Computed values

rev-vdW-DF2//r2SCAN+rVV10 run on Si(111) with a single hydrogen atom chemisorbed on each first-layer silicon atom, etch step (*Si)3Si(NH2) + HF(g) → (*Si)2SiF(NH2) + *SiH (HF breaking the Si-Si back bond), 1.15 nm² cell (remark: r2SCAN+rVV10 missed its lab check on barriers) finished: reaction barrier measured from the adsorbed initial state = 1.89 eV, transition-state energy relative to the separated reactants = 1.37 eV, E_a (reverse) = 1.67 eV
BEEF-vdW on rescaled rev-vdW-DF2 geometries run on Sb_Pt defect 4.6 Å below the Pt(111) surface (remark: the same calculation in rev-vdW-DF2 missed its lab check on pure metals) finished: substitution energy of Sb for Pt (Sb referenced to gas-phase SbH₃ minus 3/2 H₂, Pt to solid Pt) = -2.12 eV
HSE06 run on La-doped wurtzite AlN with La on 25% of cation sites, confined to alternate (0001) planes, stress-free, Al36La12N48 cell, single domain (remark: the same calculation in r2SCAN+rVV10 missed its lab check) finished: piezoelectric coefficient d33 = 4.1 pm/V, piezoelectric coefficient d31 = -2.2 pm/V, piezoelectric coefficient d15 = -18.3 pm/V, effective piezoelectric coefficient d33,f of a clamped film along c = 2.55 pm/V
DD-r2SCAN + one-dimensional multiphonon theory with HSE06 coupling run on zinc blende AsGa, Ni on the Ga site, net spin 2 μB at charge -1 and 1 μB at charge -2 (remark: other routes probably dominate; such values missed their lab check badly, and real capture can be far faster) finished: direct MPE electron capture cross section at room temperature (initial charge -1) = 9e-21 cm²